DFT results

Within hybrid DFT (HSE06), BiGd<sub>4</sub>SbS<sub>4</sub> [P4/mmm, #123] is found to have a net magnetization of 2.79 Bohr magnetons per atom.
Zn<sub>2</sub>BeSeTe<sub>2</sub> [P3m1, #156] was studied in PBEsol+U, where its hole conductivity effective mass (directional harmonic mean) equals 0.244 m_0.